Simulation summary

At the r²SCAN level, tetragonal MoPt$_{5}$Zn$_{4}$ [P4/mmm] shows an imaginary part of the dielectric constant due to interband transitions at 0.5 eV of 71, an imaginary part of the dielectric constant due to interband transitions at 0.75 eV of 55, an imaginary part of the dielectric constant due to interband transitions at 1 eV of 50, an imaginary part of the dielectric constant due to interband transitions at 1.25 eV of 31, an imaginary part of the dielectric constant due to interband transitions at 1.5 eV of 27 and an imaginary part of the dielectric constant due to interband transitions at 2 eV of 20.
At the r²SCAN level, tetragonal Ti$_{2}$Ag$_{3}$ [P4/nmm] shows an imaginary part of the dielectric constant due to interband transitions at 0.5 eV of 35, an imaginary part of the dielectric constant due to interband transitions at 0.75 eV of 35, an imaginary part of the dielectric constant due to interband transitions at 1 eV of 32, an imaginary part of the dielectric constant due to interband transitions at 1.25 eV of 34, an imaginary part of the dielectric constant due to interband transitions at 1.5 eV of 31 and an imaginary part of the dielectric constant due to interband transitions at 2 eV of 20.
According to r²SCAN, hexagonal LaPd$_{6}$Si$_{4}$ [P$\bar{6}$m2] has an imaginary part of the dielectric constant due to interband transitions at 3 eV of 12 and an imaginary part of the dielectric constant due to interband transitions at 5 eV of 8.0.
At the r²SCAN level, tetragonal MgNiIrSn [I$\bar{4}$m2] shows an imaginary part of the dielectric constant due to interband transitions at 0.5 eV of 32, an imaginary part of the dielectric constant due to interband transitions at 0.75 eV of 39, an imaginary part of the dielectric constant due to interband transitions at 1 eV of 23, an imaginary part of the dielectric constant due to interband transitions at 1.25 eV of 18, an imaginary part of the dielectric constant due to interband transitions at 1.5 eV of 16 and an imaginary part of the dielectric constant due to interband transitions at 2 eV of 15.
At the r2SCAN+rVV10 level, hexagonal SrAuSb [P6$_{3}$/mmc] shows an imaginary part of the dielectric constant due to interband transitions at 3 eV of 10 and an imaginary part of the dielectric constant due to interband transitions at 5 eV of 6.0.
At the r2SCAN+rVV10 level, orthorhombic Y$_{4}$RuTe$_{3}$ [Cmmm] shows an imaginary part of the dielectric constant due to interband transitions at 0.5 eV of 15, an imaginary part of the dielectric constant due to interband transitions at 0.75 eV of 7.9, an imaginary part of the dielectric constant due to interband transitions at 1 eV of 3.8, an imaginary part of the dielectric constant due to interband transitions at 1.25 eV of 2.0, an imaginary part of the dielectric constant due to interband transitions at 1.5 eV of 4.1 and an imaginary part of the dielectric constant due to interband transitions at 2 eV of 8.9.
At the r²SCAN level, tetragonal ordered Ba$_{0.5}$Sr$_{0.5}$Au [P4/mmm] shows an imaginary part of the dielectric constant due to interband transitions at 0.5 eV of 37, an imaginary part of the dielectric constant due to interband transitions at 0.75 eV of 13, an imaginary part of the dielectric constant due to interband transitions at 1 eV of 9.5, an imaginary part of the dielectric constant due to interband transitions at 1.25 eV of 6.8, an imaginary part of the dielectric constant due to interband transitions at 1.5 eV of 6.3 and an imaginary part of the dielectric constant due to interband transitions at 2 eV of 5.2.
According to r2SCAN+rVV10, tetragonal Ac$_{4}$SiS$_{3}$ [I4/mmm] has an imaginary part of the dielectric constant due to interband transitions at 3 eV of 4.1 and an imaginary part of the dielectric constant due to interband transitions at 5 eV of 5.2.
According to r²SCAN, tetragonal Rh$_{2}$CuZn$_{3}$ [P4/mmm] has an imaginary part of the dielectric constant due to interband transitions at 3 eV of 9.9 and an imaginary part of the dielectric constant due to interband transitions at 5 eV of 6.8.
At the r²SCAN level, tetragonal PtCu$_{5}$Au$_{4}$ [P4/mmm] shows an imaginary part of the dielectric constant due to interband transitions at 0.5 eV of 84, an imaginary part of the dielectric constant due to interband transitions at 0.75 eV of 40, an imaginary part of the dielectric constant due to interband transitions at 1 eV of 19, an imaginary part of the dielectric constant due to interband transitions at 1.25 eV of 11, an imaginary part of the dielectric constant due to interband transitions at 1.5 eV of 10 and an imaginary part of the dielectric constant due to interband transitions at 2 eV of 12.
According to r²SCAN, orthorhombic LaAu$_{5}$Si$_{2}$ [Immm] has an imaginary part of the dielectric constant due to interband transitions at 0.5 eV of 48, an imaginary part of the dielectric constant due to interband transitions at 0.75 eV of 40, an imaginary part of the dielectric constant due to interband transitions at 1 eV of 26, an imaginary part of the dielectric constant due to interband transitions at 1.25 eV of 20, an imaginary part of the dielectric constant due to interband transitions at 1.5 eV of 19 and an imaginary part of the dielectric constant due to interband transitions at 2 eV of 17.
At the r²SCAN level, cubic MgNi$_{4}$Sb [F$\bar{4}$3m] shows an imaginary part of the dielectric constant due to interband transitions at 0.5 eV of 131, an imaginary part of the dielectric constant due to interband transitions at 0.75 eV of 55, an imaginary part of the dielectric constant due to interband transitions at 1 eV of 41, an imaginary part of the dielectric constant due to interband transitions at 1.25 eV of 31, an imaginary part of the dielectric constant due to interband transitions at 1.5 eV of 23 and an imaginary part of the dielectric constant due to interband transitions at 2 eV of 24.
At the r²SCAN level, orthorhombic BaPdIn$_{3}$ [Cmcm] shows an imaginary part of the dielectric constant due to interband transitions at 3 eV of 10 and an imaginary part of the dielectric constant due to interband transitions at 5 eV of 4.5.
According to r²SCAN, orthorhombic ordered In$_{2.5}$Ga$_{0.5}$Sn [Pbam] has an imaginary part of the dielectric constant due to interband transitions at 3 eV of 5.3 and an imaginary part of the dielectric constant due to interband transitions at 5 eV of 1.1.
According to r²SCAN, rhombohedral Ti$_{2}$Mn$_{3}$Co [R$\bar{3}$m] has an imaginary part of the dielectric constant due to interband transitions at 0.5 eV of 73, an imaginary part of the dielectric constant due to interband transitions at 0.75 eV of 61, an imaginary part of the dielectric constant due to interband transitions at 1 eV of 38, an imaginary part of the dielectric constant due to interband transitions at 1.25 eV of 27, an imaginary part of the dielectric constant due to interband transitions at 1.5 eV of 25 and an imaginary part of the dielectric constant due to interband transitions at 2 eV of 24.
At the r²SCAN level, Nb3Ir2Pt [P4/mmm] shows an imaginary part of the dielectric constant due to interband transitions at 0.5 eV of 40, an imaginary part of the dielectric constant due to interband transitions at 0.75 eV of 23, an imaginary part of the dielectric constant due to interband transitions at 1 eV of 22, an imaginary part of the dielectric constant due to interband transitions at 1.25 eV of 25, an imaginary part of the dielectric constant due to interband transitions at 1.5 eV of 24 and an imaginary part of the dielectric constant due to interband transitions at 2 eV of 29.
According to r²SCAN, orthorhombic V$_{6}$RuIr [Amm2] has an imaginary part of the dielectric constant due to interband transitions at 3 eV of 27 and an imaginary part of the dielectric constant due to interband transitions at 5 eV of 11.
According to r²SCAN, tetragonal Zr$_{3}$Mn$_{2}$Al [P4/mmm] has an imaginary part of the dielectric constant due to interband transitions at 3 eV of 14 and an imaginary part of the dielectric constant due to interband transitions at 5 eV of 7.9.
According to r²SCAN, monoclinic SrAgSn$_{4}$ [P2$_{1}$/m] has an imaginary part of the dielectric constant due to interband transitions at 3 eV of 11 and an imaginary part of the dielectric constant due to interband transitions at 5 eV of 4.2.
According to r²SCAN, monoclinic La$_{5}$Pd$_{2}$Pt$_{5}$ [C2/m] has an imaginary part of the dielectric constant due to interband transitions at 0.5 eV of 79, an imaginary part of the dielectric constant due to interband transitions at 0.75 eV of 41, an imaginary part of the dielectric constant due to interband transitions at 1 eV of 23, an imaginary part of the dielectric constant due to interband transitions at 1.25 eV of 17, an imaginary part of the dielectric constant due to interband transitions at 1.5 eV of 14 and an imaginary part of the dielectric constant due to interband transitions at 2 eV of 15.
At the r²SCAN level, Rb2Au3 [Immm] shows an imaginary part of the dielectric constant due to interband transitions at 3 eV of 3.4 and an imaginary part of the dielectric constant due to interband transitions at 5 eV of 3.4.
At the r²SCAN level, orthorhombic Sr$_{2}$NiZn$_{3}$ [Pmm2] shows an imaginary part of the dielectric constant due to interband transitions at 0.5 eV of 65, an imaginary part of the dielectric constant due to interband transitions at 0.75 eV of 29, an imaginary part of the dielectric constant due to interband transitions at 1 eV of 16, an imaginary part of the dielectric constant due to interband transitions at 1.25 eV of 21, an imaginary part of the dielectric constant due to interband transitions at 1.5 eV of 19 and an imaginary part of the dielectric constant due to interband transitions at 2 eV of 11.
At the r²SCAN level, monoclinic Ca$_{8}$Cu$_{2}$In [C2/m] shows an imaginary part of the dielectric constant due to interband transitions at 3 eV of 3.6 and an imaginary part of the dielectric constant due to interband transitions at 5 eV of 3.2.
According to r²SCAN, orthorhombic Ni$_{5}$PtZn$_{6}$ [Cmmm] has an imaginary part of the dielectric constant due to interband transitions at 0.5 eV of 20, an imaginary part of the dielectric constant due to interband transitions at 0.75 eV of 19, an imaginary part of the dielectric constant due to interband transitions at 1 eV of 22, an imaginary part of the dielectric constant due to interband transitions at 1.25 eV of 22, an imaginary part of the dielectric constant due to interband transitions at 1.5 eV of 19 and an imaginary part of the dielectric constant due to interband transitions at 2 eV of 15.